Task: estimate the r2SCAN+rVV10 result for CsPa2Cl8 in P-1.
Answer: energy above hull (E_hull) 25 meV atom⁻¹, cohesion energy 4.56 eV/atom, volumetric mass density 4.18 g/cm3 and heat of formation with spin-orbit effects included -2.276 eV/atom